First-principles data

Formula	Case	Functional	Result
encounter complex of NbBr<sub>5</sub> and HN(CH<sub>3</sub>)<sub>2</sub> in the gas-phase protolysis yielding Nb(N(CH<sub>3</sub>)<sub>2</sub>)Br<sub>4</sub> and HBr	multiplicity: singlet	ωB97X-D3(BJ)	entropy at 298 K and 1 bar relative to the separated reactants -179.8 J/(mol K); total Hirshfeld charge on the first reactant's atoms -0.17 e
Rh(CH<sub>2</sub>CHCH<sub>2</sub>)(CO)···SiH<sub>2</sub>Cl<sub>2</sub> precursor complex on the gas-phase oxidative-addition pathway to Rh(CH<sub>2</sub>CHCH<sub>2</sub>)(SiH<sub>2</sub>Cl)Cl(CO)	multiplicity: singlet	ωB97X-D3(BJ)	entropy at 298 K and 1 bar relative to the separated reactants -173.3 J/(mol K); Rh-H distance (additional bond between the two reactants) 1.59 Å; Rh-H Mayer bond order (additional bond between the two reactants) 0.61; total Hirshfeld charge on the first reactant's atoms 0.17 e
product complex of the gas-phase ligand exchange Ni(dmap)2 + Si2H6 → NiH(dmap) + CH3N(CH3)CH2CH(CH3)OSiH2SiH3	singlet; dmap: 1-dimethylamino-2-propoxide	ωB97X-D3(BJ)	entropy at 298 K and 1 bar relative to the separated reactants -171.2 J/(mol K); total Hirshfeld charge on the first reactant's atoms 0.06 e
reactant complex of the gas-phase protolysis Cu(iPr-amd) + HN(CH3)2 → Cu(N(CH3)2) + HiPr-amd	singlet; HiPr-amd: N,N'-diisopropylacetamidine, iPr-amd: N,N'-diisopropylacetamidinate	ωB97X-D3(BJ)	entropy at 298 K and 1 bar relative to the separated reactants -170.3 J/(mol K); total Hirshfeld charge on the first reactant's atoms -0.19 e
the reactant complex of the gas-phase protolysis Zn(C2H5)(OH) + H2O → Zn(OH)2 + C2H6	singlet	ωB97X-D3(BJ)	entropy at 298 K and 1 bar relative to the separated reactants -137.0 J/(mol K); total Hirshfeld charge on the first reactant's atoms -0.08 e
product complex for the gas-phase ligand-exchange reaction SnCl<sub>2</sub> + In(CH<sub>3</sub>)<sub>3</sub> → Sn(CH<sub>3</sub>)Cl + In(CH<sub>3</sub>)<sub>2</sub>Cl	multiplicity: singlet	ωB97X-D3(BJ)	entropy at 298 K and 1 bar relative to the separated reactants -181.5 J/(mol K); Cl-In distance (additional bond between the two reactants) 2.56 Å; Cl-In Mayer bond order (additional bond between the two reactants) 0.46; total Hirshfeld charge on the first reactant's atoms -0.08 e
an intermediate of the gas-phase ligand exchange TaHCl4 + BH3 → TaH2Cl3 + BH2Cl	singlet, with both the old and the new bonds	ωB97X-D3(BJ)	entropy at 298 K and 1 bar relative to the separated reactants -162.5 J/(mol K); Ta-B distance (additional bond between the two reactants) 2.31 Å; Ta-B Mayer bond order (additional bond between the two reactants) 0.41; Ta-H distance (additional bond between the two reactants) 1.99 Å; Ta-H Mayer bond order (additional bond between the two reactants) 0.33; total Hirshfeld charge on the first reactant's atoms 0.05 e
reactant complex of the gas-phase oxygen transfer Ir(C2H4)(acac) + N2O → IrO(C2H4)(acac) + N2	singlet; acac: acetylacetonate	ωB97X-D3(BJ)	entropy at 298 K and 1 bar relative to the separated reactants -163.2 J/(mol K); Ir-N distance (shorter additional bond between the two reactants) 1.94 Å; Ir-N Mayer bond order (shorter additional bond between the two reactants) 0.69; Ir-N distance (longer additional bond between the two reactants) 3.05 Å; Ir-N Mayer bond order (longer additional bond between the two reactants) 0.12; total Hirshfeld charge on the first reactant's atoms -0.06 e
reactant complex of the gas-phase abstraction Pt(CH3)2(cod) + O → Pt(cyclo[CH2CH2CHCHCH2CHCHCH])(CH3)2 + OH	triplet; cod: 1,5-cyclooctadiene	ωB97X-D3(BJ)	entropy at 298 K and 1 bar relative to the separated reactants -116.3 J/(mol K); Pt-O distance (additional bond between the two reactants) 2.10 Å; Pt-O Mayer bond order (additional bond between the two reactants) 0.74; total Hirshfeld charge on the first reactant's atoms 0.28 e; net spin population on the first reactant's atoms 0.72
reactant complex of the gas-phase insertion TaH3Cp2 + SiHCl → TaH2(SiH2Cl)Cp2	multiplicity: singlet	ωB97X-D3(BJ)	entropy at 298 K and 1 bar relative to the separated reactants -167.1 J/(mol K); total Hirshfeld charge on the first reactant's atoms 0.30 e
pre-reaction complex of the gas-phase protolysis Sc(OH)<sub>2</sub>Br + H<sub>2</sub>O → Sc(OH)<sub>3</sub> + HBr	multiplicity: singlet	ωB97X-D3(BJ)	entropy at 298 K and 1 bar relative to the separated reactants -126.9 J/(mol K); total Hirshfeld charge on the first reactant's atoms -0.23 e
pre-reactive complex for gas-phase ligand exchange between SiH<sub>3</sub>N(CH<sub>3</sub>)<sub>2</sub> and TiCl<sub>4</sub> to form SiH<sub>2</sub>ClN(CH<sub>3</sub>)<sub>2</sub> and TiHCl<sub>3</sub>	multiplicity: singlet	ωB97X-D3(BJ)	entropy at 298 K and 1 bar relative to the separated reactants -182.8 J/(mol K); N-Ti distance (additional bond between the two reactants) 2.33 Å; N-Ti Mayer bond order (additional bond between the two reactants) 0.37; total Hirshfeld charge on the first reactant's atoms 0.16 e
the product complex of the gas-phase ligand exchange RuO(CH3)2F2 + Al(CH3)3 → RuO(CH3)3F + Al(CH3)2F	singlet	ωB97X-D3(BJ)	entropy at 298 K and 1 bar relative to the separated reactants -188.7 J/(mol K); F-Al distance (additional bond between the two reactants) 1.82 Å; F-Al Mayer bond order (additional bond between the two reactants) 0.56; total Hirshfeld charge on the first reactant's atoms -0.03 e
encounter complex of SnCl<sub>4</sub> and (CH<sub>3</sub>)<sub>3</sub>CNH<sub>2</sub> in the gas-phase protolysis yielding Sn((CH<sub>3</sub>)<sub>3</sub>CNH)Cl<sub>3</sub> and HCl	multiplicity: singlet	ωB97X-D3(BJ)	entropy at 298 K and 1 bar relative to the separated reactants -163.2 J/(mol K); total Hirshfeld charge on the first reactant's atoms -0.25 e
reactant complex of the gas-phase protolysis TaH3Cp2 + HCOOH → TaH2(HCOO)Cp2 + H2	multiplicity: singlet	ωB97X-D3(BJ)	entropy at 298 K and 1 bar relative to the separated reactants -153.5 J/(mol K); total Hirshfeld charge on the first reactant's atoms 0.06 e
pre-reaction complex of the gas-phase protolysis YCl<sub>3</sub> + N<sub>2</sub>H<sub>4</sub> → Y(NH<sub>2</sub>NH)Cl<sub>2</sub> + HCl	multiplicity: singlet	ωB97X-D3(BJ)	entropy at 298 K and 1 bar relative to the separated reactants -144.0 J/(mol K); total Hirshfeld charge on the first reactant's atoms -0.40 e
product complex of the gas-phase ligand exchange Cu(iPr-amd) + AlI3 → CuI + Al(iPr-amd)I2	singlet; iPr-amd: N,N'-diisopropylacetamidinate	ωB97X-D3(BJ)	entropy at 298 K and 1 bar relative to the separated reactants -185.6 J/(mol K); Cu-I distance (additional bond between the two reactants) 2.48 Å; Cu-I Mayer bond order (additional bond between the two reactants) 0.68; C-Al distance (additional bond between the two reactants) 2.29 Å; C-Al Mayer bond order (additional bond between the two reactants) 0.14; total Hirshfeld charge on the first reactant's atoms 0.28 e
post-reaction complex of the ligand exchange WBr₅ + AlH(CH₃)₂ → WHBr₄ + Al(CH₃)₂Br in the gas phase	in the doublet electronic state	ωB97X-D3(BJ)	entropy at 298 K and 1 bar relative to the separated reactants -180.4 J/(mol K); Br-Al distance (additional bond between the two reactants) 2.45 Å; Br-Al Mayer bond order (additional bond between the two reactants) 0.58; total Hirshfeld charge on the first reactant's atoms 0.03 e; net spin population on the first reactant's atoms 1.00
reactant complex of the gas-phase abstraction Ir(EtCp)(CO)2 + CH3 → Ir(cyclo[C(CHCH3)CHCHCHCH])(CO)2 + CH4	doublet spin state	ωB97X-D3(BJ)	entropy at 298 K and 1 bar relative to the separated reactants -94.8 J/(mol K); total Hirshfeld charge on the first reactant's atoms 0.01 e; net spin population on the first reactant's atoms 0.02
gas-phase reactant complex of WO<sub>2</sub>Cl<sub>2</sub> + (CH<sub>3</sub>)<sub>3</sub>CNH<sub>2</sub> -> WO<sub>2</sub>((CH<sub>3</sub>)<sub>3</sub>CNH)Cl + HCl (protolysis)	multiplicity: singlet	ωB97X-D3(BJ)	entropy at 298 K and 1 bar relative to the separated reactants -180.4 J/(mol K); total Hirshfeld charge on the first reactant's atoms -0.32 e